{"compound": "ErAg2In", "space_group": "Fm-3m", "method": "r2SCAN+SOC", "DOS near E_F (about ±0.2 eV) [states/eV per atom]": 1.192, "maximum local spin moment [μ_B]": 2.681, "largest orbital moment magnitude on any atom [μ_B]": 1.090}
{"compound": "Ti2Cr2C3", "space_group": "C2/m, No. 12", "method": "DFT (PBEsol)", "DOS near E_F (about ±0.2 eV) [states/eV per atom]": 0.660}
{"compound": "FeIr4Zn", "space_group": "P4/mmm, No. 123", "system": "(101) facet, d_slab = 10.5 Å", "method": "HSE06 hybrid DFT", "remark": "not the ground state", "DOS near E_F (about ±0.2 eV) [states/eV per atom]": 0.590, "DOS spin polarization near E_F [%]": -5.91, "maximum local spin moment [μ_B]": 3.530}
{"compound": "TiPt5", "system": "film, in (100) orientation,, roughly 10 Å in thickness, outermost Pt sites occupied by Cu", "method": "DFT (PBEsol)", "DOS near E_F (about ±0.2 eV) [states/eV per atom]": 0.744}
{"compound": "AuAg4In", "space_group": "C2/m, No. 12", "system": "(100) facet, d_slab = 13.0 Å", "method": "DFT (PBEsol)", "DOS near E_F (about ±0.2 eV) [states/eV per atom]": 0.282}
{"compound": "BaRh2GeP", "space_group": "I4mm", "method": "r2SCAN meta-GGA", "DOS near E_F (about ±0.2 eV) [states/eV per atom]": 0.381}
{"compound": "Ru2CoAl2", "space_group": "I4/mmm, No. 139", "system": "(101) facet, d_slab = 9.0 Å", "method": "r2SCAN meta-GGA", "remark": "doubtful", "DOS near E_F (about ±0.2 eV) [states/eV per atom]": 0.666, "DOS spin polarization near E_F [%]": -19.01}
{"compound": "Pt3PdNi4", "space_group": "P4mm, No. 99", "system": "(110) facet, d_slab = 7.6 Å", "method": "r2SCAN meta-GGA", "DOS near E_F (about ±0.2 eV) [states/eV per atom]": 0.959, "DOS spin polarization near E_F [%]": -57.63, "maximum local spin moment [μ_B]": 1.138}
{"compound": "Sc3NiAl3Si2", "space_group": "P-62m, No. 189", "method": "HSE06 hybrid DFT", "DOS near E_F (about ±0.2 eV) [states/eV per atom]": 0.331}
{"compound": "Ti4Pt5Zn", "space_group": "P4/mmm", "method": "r2SCAN meta-GGA", "DOS near E_F (about ±0.2 eV) [states/eV per atom]": 0.852}
{"compound": "HfPd2Cu", "space_group": "P4/mmm, No. 123", "method": "DFT (PBEsol)", "DOS near E_F (about ±0.2 eV) [states/eV per atom]": 0.311, "mean Fermi velocity ⟨v_F⟩ [10⁵ m/s]": 6.177, "G_Hill [GPa]": 59.82, "polycrystalline Young's modulus (Hill) [GPa]": 161.3, "C11 [GPa]": 215.7, "C12 [GPa]": 179.3}
{"compound": "TiTa6Nb2", "space_group": "P-3m1, No. 164", "system": "(11-20) facet, d_slab = 9.2 Å", "method": "HSE06 hybrid DFT", "remark": "doubtful", "DOS near E_F (about ±0.2 eV) [states/eV per atom]": 0.989}
{"compound": "Sc4Ir3Ag", "space_group": "R-3m, No. 166", "system": "(11-20) facet, d_slab = 11.4 Å", "method": "DFT-LDA", "DOS near E_F (about ±0.2 eV) [states/eV per atom]": 0.560}
{"compound": "Ni5Cu4", "space_group": "I4/mmm, No. 139", "method": "HSE06 hybrid DFT", "remark": "doubtful: the run may have ended in a false, metastable or unconverged electronic or spin state", "DOS near E_F (about ±0.2 eV) [states/eV per atom]": 0.369, "DOS spin polarization near E_F [%]": -43.41, "maximum local spin moment [μ_B]": 0.945}
{"compound": "CaAu2Si2", "space_group": "I4/mmm, No. 139", "method": "vdW-DF3-opt2", "DOS near E_F (about ±0.2 eV) [states/eV per atom]": 0.279}
{"compound": "Co4AgSe8", "space_group": "F-43m", "system": "(001) surface, 5.0 Å film", "method": "r2SCAN+rVV10", "DOS near E_F (about ±0.2 eV) [states/eV per atom]": 0.889}